Simulation summary

HSE06 run on Ba2(CN2)BrCl in Cm finished: computed band gap = 5.14 eV